Calculated properties

At the PBEsol on rescaled r2SCAN geometries level, a Cl interstitial in AlCTi2 (space group P63/mmc, No. 194) (most favorable position, Cl surrounded by 2 Ti and 3 Al atoms, with respect to Cl in gaseous Cl2) (remark: not checked against measurements) shows an E_sol (no ZPE) of 0.58 eV and a ZPE-corrected solution energy (ZPE from r2SCAN) of 0.62 eV.
According to r²SCAN, interstitial Be in ZrN (space group Fm-3m) (remark: not checked against measurements) has an E_sol(Be) vs. bulk Be of 4.76 eV.